DFT results

The band of the torsion of OH bonded to Si (the higher in wavenumber of 2 such; one mode per cell) at the reacting site after the step Hf-O-H* + GaMe3 → Hf-O-GaMe2* + CH4 (earlier: HfCl4 binds at O-H and loses Cl as HCl, then H2O replaces the grafted group's Cl with OH, releasing HCl (three times)) on (101) surface of α-cristobalite SiO$_{2}$ with 4.9 Q³ silanols/nm² (1.6 nm² cell) was studied in rev-vdW-DF2 (remark: not checked against measurements; the product may have lower forms), where its IR intensity per cell with the field normal to the surface equals 5.4 km/mol.

Within DFT-PBEsol, the band of the bend of SiH bonded to three Si (2 modes per cell) beside the reacting site before the step SnH4(g) → SnH3* + H* (at two bonded surface atoms (bare Si and bare Si)) on otherwise hydrogen-covered silicon (110) face (1.3 nm² cell) (remark: not checked against measurements; rough, from few k-points) is found to have an integrated IR absorption intensity per cell, summed over both in-plane polarisations of 560 km/mol.